DFT results

β-Si3N4(10-10) with 4.5 NH2 and 4.5 NH per nm², etch step (*N)3Si(NH2) + HF(g) → (*N)3SiF + NH3(g) (HF replacing NH2), 1.32 nm² cell; r²SCAN+rVV10; pre-reaction highest occupied energy level of the slab with respect to vacuum: -4.84 eV; E$_{LUMO}$ (slab, before reaction, vs. vacuum): -0.72 eV; slab HOMO energy vs. vacuum after reaction, with any gas-phase product removed: -4.98 eV; E$_{LUMO}$ − E$_{vac}$ of the slab (after the step, any gaseous product desorbed): -0.74 eV
amorphous SiO$_2$ slab terminated with OH at an areal density of 4.1 nm⁻², etch step (*O)2SiF2 + PF5(g) → (*O)SiF3 + *OPF4 (PF5 breaking the Si-O back bond; once the site has reacted with 1 HF), at the Si that starts bonded to F at 1.57, F at 1.58, O at 1.59 and O at 1.61 Å, whose 1.59 Å bond breaks, 1.45 nm² cell; r²SCAN+rVV10 (remark: one patch of a glass that a learned potential made; one site of one small amorphous model; the surface is metastable, as it has a lower form); pre-reaction highest occupied energy level of the slab with respect to vacuum: -8.03 eV; E$_{LUMO}$ (slab, before reaction, vs. vacuum): -1.70 eV; dipole change Δμ per cell along the outward surface normal (TS minus starting surface): -0.13 e Å